| Formula | Symmetry | System | Theory | Remark | Result |
|---|---|---|---|---|---|
| ordered Hf1.5Zr0.5C | R-3m, rhombohedral | - | vdW-DF | - | mean density of states in a window of roughly ±0.4 eV centred on EF 0.548 states/eV per atom |
| Ir2CoPdSi2 | P3m1, trigonal | -3% biaxial strain in (0001), no Poisson relaxation | HSEsol | - | mean density of states in a window of roughly ±0.4 eV centred on EF 0.274 states/eV per atom; spin polarisation in the vicinity of the Fermi level -16.30 %; largest on-site spin moment 1.999 μB |
| W4MoGe3 | I4/mcm, tetragonal | same cell size and shape as Nb4MoGe3 | r²SCAN | - | mean density of states in a window of roughly ±0.4 eV centred on EF 0.628 states/eV per atom; polycrystalline shear modulus in the Voigt-Reuss-Hill approximation 65.07 GPa; polycrystalline Young's modulus (Hill) 172.4 GPa; single-crystal elastic constant C11 261.6 GPa; single-crystal elastic constant C12 135.2 GPa; single-crystal elastic constant C13 107.0 GPa |
| ordered Cr3Sn0.5Si0.5 | P3, trigonal | - | GGA-PBEsol | - | mean density of states in a window of roughly ±0.4 eV centred on EF 0.812 states/eV per atom; energy relative to the ordered Pm-3 structure -15.83 meV per atom |
| Cd4Ag4Bi3Sb | I4mm | on the lattice of Mg4Ag4Bi3Sb | GGA-PBEsol | - | mean density of states in a window of roughly ±0.4 eV centred on EF 0.334 states/eV per atom; polycrystalline shear modulus in the Voigt-Reuss-Hill approximation 8.89 GPa; polycrystalline Young's modulus (Hill) 25.60 GPa; single-crystal elastic constant C11 80.13 GPa; single-crystal elastic constant C12 58.81 GPa; single-crystal elastic constant C13 68.90 GPa |
| MnFe3B4 | C2/m, monoclinic | - | HSE06 | - | mean density of states in a window of roughly ±0.4 eV centred on EF 0.238 states/eV per atom; spin polarisation in the vicinity of the Fermi level -17.68 %; largest on-site spin moment 2.958 μB |
| Fe5Ni6Ge | Immm, orthorhombic | - | SOGGA11 | - | mean density of states in a window of roughly ±0.4 eV centred on EF 0.953 states/eV per atom; spin polarisation in the vicinity of the Fermi level -38.10 %; largest on-site spin moment 2.565 μB |
| Ti2Pt3S4Se6 | P3m1 | - | HSE06+D3(BJ) | - | mean density of states in a window of roughly ±0.4 eV centred on EF 0.176 states/eV per atom |
| TaMo2O8 | C2/m | - | LDA | - | mean density of states in a window of roughly ±0.4 eV centred on EF 0.233 states/eV per atom |
| Rb2CrCl2Br2 | I4/mmm, tetragonal | ferromagnetic | MVS | - | mean density of states in a window of roughly ±0.4 eV centred on EF 0.150 states/eV per atom; spin polarisation in the vicinity of the Fermi level 100 %; largest on-site spin moment 3.827 μB |
| MgZrNi2 | Fm-3m | - | HSE06 | - | mean density of states in a window of roughly ±0.4 eV centred on EF 0.510 states/eV per atom |
| W2Ru2Cu3Ni | Pmmm | - | GGA-PBEsol | - | mean density of states in a window of roughly ±0.4 eV centred on EF 0.761 states/eV per atom; energy relative to the ordered Fmmm structure -2.519 meV per atom |
| W5CoRu5Pt | Imm2, orthorhombic | - | r2SCAN+rVV10 | - | mean density of states in a window of roughly ±0.4 eV centred on EF 0.794 states/eV per atom |
| NiHf | P31m | - | N12-SX | - | mean density of states in a window of roughly ±0.4 eV centred on EF 0.568 states/eV per atom |
| In5Sb3S | P63/mcm | on the lattice of Sc5Sb3S | GGA-PBEsol | - | mean density of states in a window of roughly ±0.4 eV centred on EF 0.415 states/eV per atom |
| FeSn | C2/m, monoclinic | NSP calculation | BEEF-vdW | - | mean density of states in a window of roughly ±0.4 eV centred on EF 1.487 states/eV per atom |
| Zr2MoSn2Se10 | P3m1, trigonal | - | r2SCAN+rVV10 | - | mean density of states in a window of roughly ±0.4 eV centred on EF 0.236 states/eV per atom |
| MoMnAs | P4/nmm, tetragonal | - | AM05 | - | mean density of states in a window of roughly ±0.4 eV centred on EF 0.537 states/eV per atom |
| CoGaGe | Pnma | - | BEEF-vdW | - | mean density of states in a window of roughly ±0.4 eV centred on EF 0.625 states/eV per atom |
| Zr4NiGa | P4/mcc, tetragonal | external pressure of 12 GPa | LDA | - | mean density of states in a window of roughly ±0.4 eV centred on EF 1.141 states/eV per atom |
| NiSe | Cmcm | - | GGA-PBEsol | - | mean density of states in a window of roughly ±0.4 eV centred on EF 0.680 states/eV per atom; polycrystalline shear modulus in the Voigt-Reuss-Hill approximation 29.91 GPa; polycrystalline Young's modulus (Hill) 83.68 GPa; νH 0.399; longitudinal sound velocity vl (polycrystalline) 4.788 km s⁻¹; polycrystalline transverse sound velocity 1.964 km s⁻¹ |
| Zn3SeTe2 | C2/c, monoclinic | - | vdW-DF2 | - | mean density of states in a window of roughly ±0.4 eV centred on EF 0.322 states/eV per atom |
| Mg7CuO8 | P4/mmm, tetragonal | - | LDA | - | mean density of states in a window of roughly ±0.4 eV centred on EF 0.089 states/eV per atom; spin polarisation in the vicinity of the Fermi level -50.61 %; largest on-site spin moment 0.476 μB |
| BaV5O8 | P4/m, tetragonal | same cell size and shape as BaNb5O8 | r2SCAN-L | - | mean density of states in a window of roughly ±0.4 eV centred on EF 0.354 states/eV per atom |
| Hf4FeZn3 | P4/mmm | spins alternating (100) planes | r²SCAN | - | mean density of states in a window of roughly ±0.4 eV centred on EF 0.539 states/eV per atom; largest on-site spin moment 1.366 μB; energy difference E − E(FM start) 135.3 meV per Fe atom |
| Mo2Co3Al | P63/mmc, hexagonal | - | GGA-PBEsol | - | mean density of states in a window of roughly ±0.4 eV centred on EF 1.345 states/eV per atom; relative energy E_rel (reference: Cmmm structure) -44.62 meV per atom |
| NiVO4 | C2/m | +3% uniaxial strain along [010], other dimensions held | r²SCAN | - | mean density of states in a window of roughly ±0.4 eV centred on EF 0.198 states/eV per atom; spin polarisation in the vicinity of the Fermi level 90.61 %; largest on-site spin moment 0.944 μB; ΔE vs. the undeformed cell 9.206 meV per atom; uniaxial stress (+ tensile, − compressive) 8.655 GPa |
| Ti8Mn3Ag | P4/mmm, tetragonal | - | SCAN+rVV10 | - | mean density of states in a window of roughly ±0.4 eV centred on EF 1.031 states/eV per atom |
| CeNiAlGa3 | Cmcm, orthorhombic | same cell size and shape as CeNiAlSi3 | HSE06 | doubtful: it relaxed to a cell whose proportions differ from the given one's by over 8% | mean density of states in a window of roughly ±0.4 eV centred on EF 0.624 states/eV per atom |
| MnAg3Se4 | I-42m | spins ferromagnetic | LDA | - | mean density of states in a window of roughly ±0.4 eV centred on EF 0.474 states/eV per atom; spin polarisation in the vicinity of the Fermi level 52.21 %; largest on-site spin moment 2.349 μB |
| Fe5GaIn2 | P4/mmm, tetragonal | external pressure of 10 GPa | GGA-PBEsol | - | mean density of states in a window of roughly ±0.4 eV centred on EF 0.980 states/eV per atom; spin polarisation in the vicinity of the Fermi level -44.93 %; largest on-site spin moment 2.608 μB |
| Ba3Mn2O3S4 | P63 | - | GGA-PBEsol | - | mean density of states in a window of roughly ±0.4 eV centred on EF 0.380 states/eV per atom; spin polarisation in the vicinity of the Fermi level 30.79 %; largest on-site spin moment 3.035 μB |